DFT results

## c-BN
r²SCAN results
calculated density: 3.50 g/cm^3
E_compound − E_competing phases: 59 meV/atom
cohesion energy: 6.81 eV per atom
experimental value: density = 3.49 g/cm³ (zincblende, ceramic, sintered compact), cohesive energy = 6.7 eV per atom (zincblende)

## CoO6SrTi2 (R3, no. 146)
r2SCAN+U results
calculated density: 4.97 g/cm^3
E_compound − E_competing phases: 84 meV/atom

## BaCl6Cs2Eu (P21/c, no. 14)
PBE results
calculated density: 3.32 g/cm^3
E_compound − E_competing phases: 7 meV/atom
cohesion energy: 3.71 eV per atom

## Cs2F6NaTl (Fm-3m, no. 225)
r2SCAN+rVV10 results
calculated density: 5.70 g/cm^3
cohesion energy: 3.78 eV per atom

## BiF6Zn (R-3, no. 148)
PBEsol results
calculated density: 4.76 g/cm^3
density of states at the Fermi level: 0.20 per eV per atom

## Ni2Si2Sr (I4/mmm, no. 139), non-spin-polarized
r²SCAN results
calculated density: 5.19 g/cm^3
cohesion energy: 4.65 eV per atom
density of states at the Fermi level: 0.57 per eV per atom

## AuCsSb (Cmce, no. 64)
r²SCAN results
calculated density: 6.36 g/cm^3
E_compound − E_competing phases: -37 meV/atom

## Ga2Rh5Sn (Pbam, no. 55)
r²SCAN results
calculated density: 10.98 g/cm^3
E_compound − E_competing phases: 43 meV/atom
cohesion energy: 4.98 eV per atom
density of states at the Fermi level: 0.63 per eV per atom